DFT results

According to transition-state theory on HSE06-D3(BJ)//r2SCAN+rVV10, the reaction C3H9Si* + H2 → C3H10Si + H* at a full inhibitor layer of hexamethyldisilazane (bound by SiMe3(NHSiMe3) + H* → SiC3H9* + SiC3H11N; 2.8 per nm²) on a-SiO2 with a surface OH coverage of 4.1 per nm² (lateral cell area 1.45 nm², under 10 Pa of gas) (remark: r2SCAN+rVV10 missed its lab check on layers' densities and losses; one patch of a glass that a learned potential made; the slab has a lower form) has an Arrhenius activation energy of the reaction from the adsorbed state at 250 °C of 2.46 eV, a log10 k_fwd (k_fwd in s⁻¹, adsorbed reactant) at 250 °C of -14.6, a base-10 logarithm of the reverse rate coefficient in s⁻¹ at 250 °C of -3.8, a common logarithm of k_des in s⁻¹ for the volatile product at 250 °C of 12.7 and a log10 of the reaction probability per surface collision at 250 °C of -26.2.